First-principles data

linear response in PBEsol gives Zr2Nb3Mo [R-3m] an electron-phonon mass enhancement parameter λ of 0.84.